Q: What does scalar-relativistic ωB97M-V give for the Ge + Lu system (two neutral atoms in free space) (lowest electronic state found, relative to the separate atoms) (remark: not checked against measurements)?
A: The V(r = 1.4 Å) is 29.43 eV, the V(r = 1.5 Å) is 18.96 eV, the V(r = 1.6 Å) is 12.10 eV, the V(r = 1.8 Å) is 4.457 eV, the V(r = 2 Å) is 1.036 eV and the V(r = 2.2 Å) is -0.931 eV.